Computed values

Sc6NbTe2 (space group P-62m) by r2SCAN → reflectance (450 nm) 41 %, reflectance (550 nm) 52 %, reflectance (633 nm) 58 %, reflectance (650 nm) 59 %
ZrNiZnIn (space group F-43m) by r2SCAN → reflectance (450 nm) 48 %, reflectance (550 nm) 44 %, reflectance (633 nm) 43 %, reflectance (650 nm) 45 %
Zr2Rh5ZnB2 (space group P4/mbm) by r2SCAN → reflectance (450 nm) 47 %, reflectance (550 nm) 52 %, reflectance (633 nm) 56 %, reflectance (650 nm) 56 %
Ca2MgIr2 (space group Immm) by r2SCAN → reflectance (450 nm) 43 %, reflectance (550 nm) 48 %, reflectance (633 nm) 50 %, reflectance (650 nm) 51 %
Ca6Mg2N (space group Fm-3m) by r2SCAN → reflectance (450 nm) 48 %, reflectance (550 nm) 53 %, reflectance (633 nm) 59 %, reflectance (650 nm) 61 %
Y4Ag2AuAl (space group R-3m) by r2SCAN → reflectance (450 nm) 41 %, reflectance (550 nm) 44 %, reflectance (633 nm) 46 %, reflectance (650 nm) 47 %
CaAcRhZn (space group Amm2) by r2SCAN → reflectance (450 nm) 53 %, reflectance (550 nm) 53 %, reflectance (633 nm) 54 %, reflectance (650 nm) 55 %
HfTi4N6 (space group Cmcm) by r2SCAN → reflectance (450 nm) 34 %, reflectance (550 nm) 27 %, reflectance (633 nm) 19 %, reflectance (650 nm) 17 %
NiPd2Zn3 (space group P4/mmm) by r2SCAN → reflectance (450 nm) 51 %, reflectance (550 nm) 53 %, reflectance (633 nm) 60 %, reflectance (650 nm) 62 %
ScHfRhGa (space group P4mm) by r2SCAN → reflectance (450 nm) 48 %, reflectance (550 nm) 50 %, reflectance (633 nm) 52 %, reflectance (650 nm) 53 %
Sr2Pd6SnB (space group R-3m) by r2SCAN → reflectance (450 nm) 45 %, reflectance (550 nm) 57 %, reflectance (633 nm) 51 %, reflectance (650 nm) 50 %
Y4MgRu2Zn (space group R-3m) by r2SCAN → reflectance (450 nm) 45 %, reflectance (550 nm) 49 %, reflectance (633 nm) 43 %, reflectance (650 nm) 44 %
La2Ag6Zn3 (space group P-62m) by r2SCAN → reflectance (450 nm) 57 %, reflectance (550 nm) 63 %, reflectance (633 nm) 67 %, reflectance (650 nm) 69 %
ScRu2Si (space group Fm-3m) by r2SCAN → reflectance (450 nm) 43 %, reflectance (550 nm) 48 %, reflectance (633 nm) 41 %, reflectance (650 nm) 39 %
SrLaPt2 (space group Amm2) by r2SCAN → reflectance (450 nm) 49 %, reflectance (550 nm) 45 %, reflectance (633 nm) 43 %, reflectance (650 nm) 43 %
Nb5PdPt4 (space group P4/mmm) by r2SCAN → reflectance (450 nm) 55 %, reflectance (550 nm) 63 %, reflectance (633 nm) 65 %, reflectance (650 nm) 65 %
Ba3Pt8Zn (space group R3m) by r2SCAN → reflectance (450 nm) 49 %, reflectance (550 nm) 57 %, reflectance (633 nm) 57 %, reflectance (650 nm) 57 %
Sc2CrRh5B2 (space group P4/mbm) by r2SCAN → reflectance (450 nm) 48 %, reflectance (550 nm) 52 %, reflectance (633 nm) 55 %, reflectance (650 nm) 55 %
ZrIn2Al (space group I-4m2) by r2SCAN → reflectance (450 nm) 60 %, reflectance (550 nm) 56 %, reflectance (633 nm) 51 %, reflectance (650 nm) 50 %
CaLaPd5Sb2 (space group P4/mmm) by r2SCAN → reflectance (450 nm) 47 %, reflectance (550 nm) 53 %, reflectance (633 nm) 53 %, reflectance (650 nm) 55 %
La3MgGa2 (space group P4/mmm) by r2SCAN → reflectance (450 nm) 58 %, reflectance (550 nm) 61 %, reflectance (633 nm) 59 %, reflectance (650 nm) 59 %
Hf4Ru3Ir (space group I4/mmm) by r2SCAN → reflectance (450 nm) 44 %, reflectance (550 nm) 45 %, reflectance (633 nm) 50 %, reflectance (650 nm) 50 %
Fe6Ge2Si (space group P-62m) by r2SCAN → reflectance (450 nm) 52 %, reflectance (550 nm) 60 %, reflectance (633 nm) 62 %, reflectance (650 nm) 62 %
Y2Pt4Ga3Sn (space group P-4m2) by r2SCAN → reflectance (450 nm) 44 %, reflectance (550 nm) 52 %, reflectance (633 nm) 56 %, reflectance (650 nm) 57 %